DFT results

| crystal | symmetry | system | method | remark | result | expt. |
|---|---|---|---|---|---|---|
| 2H-WS2 | P63/mmc | Sb on W's site | G0W0 from r2SCAN + r2SCAN+rVV10 relaxation energies | not converged with the cell's size; not checked against measurements | transition level above valence band (0/-1) 0.37 eV | - |
| Si2ON2 | Cmc21 | Se on O's site | DD-RSH-CAM | the carriers may be the host's own; a charge may not be stable; the host's gap may be too wide | transition level above valence band (+2/+1) 0.75 eV; transition level below conduction band (+2/+1) 7.36 eV | - |
| monoclinic HfO2 | P21/c | P on O's site, on the O site with 3 Hf neighbours at a mean 2.08 Å, net spin 0 μB at charge +1 and 1 μB at charge 0 | HISS | it has rearranged away from the named sites; one charge is never the lowest (negative U); this method missed its lab check | transition level above valence band (+1/0) 4.33 eV; transition level below conduction band (+1/0) 2.25 eV | - |
| adsorbed Ge adatom on a free-standing single puckered layer of GeSe | - | - | HSE06 | the same atoms are lower as another defect; such values missed their lab check | transition level above valence band (+1/0) 0.48 eV; transition level below conduction band (+1/0) 1.42 eV; transition level relative to the vacuum level (+1/0) -4.63 eV; transition level above valence band (0/-1) 1.67 eV; transition level below conduction band (0/-1) 0.24 eV; transition level relative to the vacuum level (0/-1) -3.45 eV | - |
| orthorhombic O2Zr | Pca21 | Re_{Zr} | HSE06 | spin-orbit coupling matters here, and is left out; less sure for a partly filled d or f shell; a charge may not be stable; the host's gap may be too narrow | transition level above valence band (+3/+2) 1.95 eV; transition level below conduction band (+3/+2) 3.58 eV; transition level above valence band (+2/+1) 1.97 eV; transition level below conduction band (+2/+1) 3.56 eV | - |
| beta-N4Si3 | - | Sb_{N}, 3-fold Si-coordinated N site, mean distance 1.74 Å, total magnetic moment 0 μB for q = +2 and 1 μB for q = +1, metastable configuration for q = +2 | HSE06 | it has rearranged away from the named sites; one charge is never the lowest (negative U) | transition level above valence band (+2/+1) 1.97 eV; transition level below conduction band (+2/+1) 3.80 eV | - |
| B-Ta2O5 | C2/c | interstitial As | r2SCAN with HSE06 band edges | a lower state may be missing; the host's gap is unsure | transition level above valence band (+3/-1) 3.60 eV; transition level below conduction band (+3/-1) 1.14 eV | - |
| 2H-MoS2 | P63/mmc | Bi on Mo's site | HSE06 | spin-orbit coupling matters here, and is left out; a charge may not be stable; this method missed its lab check | transition level above valence band (-1/-2) 1.23 eV; transition level below conduction band (-1/-2) 0.22 eV | - |
| 2H-AlN | - | Ge_{Al}-v_{Al}, most stable geometry for each charge state | HSE06 | not checked against measurements | transition level above valence band (-1/-2) 2.42 eV; pressure coefficient of the transition level's height above the valence band (-1/-2) 11 meV/GPa; pressure coefficient of the transition level's depth below the conduction band (-1/-2) 32 meV/GPa | - |
| an extra Mo atom in organosilicate glass (SiCOH) with one methyl group to each Si | - | mean over cells' lowest sites | DD-PBE0 on r2SCAN geometries | not checked against measurements; the glass is a bond-switching model | transition level above valence band (+2/+1) 4.15 eV; transition level above valence band (+1/0) 5.32 eV | - |
| alpha-Al2O3 | R-3c | P_{i} | G0W0 from r2SCAN + r2SCAN relaxation energies | a lower state may be missing; not converged with the cell's size; the host's gap may be too narrow; not checked against measurements | transition level above valence band (+1/-1) 6.45 eV; transition level above valence band (-1/-3) 7.76 eV | - |
| zinc-blende AlAs | F-43m | Co on Al's site | r2SCAN with HSE06 band edges | less sure for a partly filled d or f shell; this method missed its lab check | transition level above valence band (0/-1) 0.63 eV; transition level below conduction band (0/-1) 1.46 eV | - |
| diamond cubic Si | - | Cu_{Si} | DD-RSH-CAM | less sure for a partly filled d or f shell; this method missed its lab check | transition level above valence band (+1/0) 0.27 eV; transition level below conduction band (+1/0) 0.81 eV; transition level above valence band (0/-1) 0.57 eV; transition level below conduction band (0/-1) 0.51 eV | Si (Fd-3m): defect level above the valence band = 0.24 eV (for Cu, donor, deep), defect level below the conduction band = 0.88 eV (for Cu, 300 K, donor), defect level above the valence band = 0.478 eV (for Cu, substitutional, acceptor, 0/- transition, thermal activation energy, DLTS), defect level above the valence band = 0.49 eV (for Cu, acceptor, 0/- level) |
| YAG (Al5O12Y3) | Ia-3d | S_{O} | DD-RSH-CAM | the host's gap may be too wide | transition level above valence band (+4/+2) 3.06 eV; transition level below conduction band (+4/+2) 5.03 eV; transition level above valence band (+2/0) 3.09 eV; transition level below conduction band (+2/0) 5.00 eV | - |
| Cr_ad on free-standing ML 2H-MoTe2 | - | - | dielectric-dependent range-separated hybrid r2SCAN | the defect holds the carrier little better than the perfect sheet does; the same atoms are lower as another defect; such values missed their lab check | transition level above valence band (0/-1) 1.98 eV; transition level below conduction band (0/-1) -0.07 eV; transition level relative to the vacuum level (0/-1) -3.42 eV | - |
| rutile O2Ti | - | Li_{Ti} | HSE06 | the host's gap is unsure | transition level above valence band (+1/0) 0.70 eV; transition level below conduction band (+1/0) 2.70 eV | - |
| hexagonal La2O3 | P-3m1 | Sc on La's site, in its lowest form at each charge | DD-r2SCAN | not checked against measurements | transition level above valence band (+1/0) 1.09 eV; pressure coefficient of the transition level's height above the valence band (+1/0) -17 meV/GPa; pressure coefficient of the transition level's depth below the conduction band (+1/0) 20 meV/GPa | - |
| 4H-CSi | - | Pd_{Si}, at the h site of Si, total magnetic moment 2 μ_B for q = 0 and 3 μ_B for q = -1 | r2SCAN | this method missed its lab check | transition level above valence band (0/-1) 1.22 eV; transition level below conduction band (0/-1) 1.39 eV | - |
| C-type O3Sc2 | - | P_{Sc}, Wyckoff 8a site, 6-fold coordinated by O, mean neighbour distance 2.12 Å | G0W0 from r2SCAN + r2SCAN relaxation energies | the host's gap may be too narrow; not converged with the cell's size; not checked against measurements | transition level above valence band (+2/0) 3.90 eV | - |
| a-SiO2 (low density) containing one interstitial Na atom | - | mean of per-cell minimum-energy sites | r2SCAN+rVV10 on r2SCAN geometries | not checked against measurements; the glass is a bond-switching model; charge or spin leaves the guest in some cells | transition level above valence band (+1/0) 5.55 eV | - |
| wurtzite GaN | P63mc | Ru_{i} | r2SCAN with HSE06 band edges | a lower state may be missing; less sure for a partly filled d or f shell; a charge may not be stable; an unsure finite-size correction; the host's gap may be too narrow | transition level above valence band (+3/+2) 0.15 eV; transition level below conduction band (+3/+2) 3.06 eV | - |
| β-Ga2O3 | C2/m | interstitial C, net spin 1 μB at charge -1 and 0 μB at charge -2 | HSE06 | - | transition level above valence band (-1/-2) 3.76 eV; transition level below conduction band (-1/-2) 0.45 eV | - |
| diamond-cubic Ge | Fd-3m | W_{Ge} | r2SCAN with HSE06 band edges | an unsure finite-size correction; spin-orbit coupling matters here, and is left out; less sure for a partly filled d or f shell; a charge may not be stable; this method missed its lab check | transition level above valence band (0/-1) 0.66 eV; transition level below conduction band (0/-1) 0.10 eV | - |
| InGaZnO4 | P2/m | Ga on Zn's site next to N on O's site, with its cations ordered, in its lowest form at each charge | r2SCAN | its two charges lie on unlike sites or axes; not checked against measurements | transition level above valence band (+1/0) 0.56 eV; pressure coefficient of the transition level's height above the valence band (+1/0) -21 meV/GPa; pressure coefficient of the transition level's depth below the conduction band (+1/0) 40 meV/GPa | - |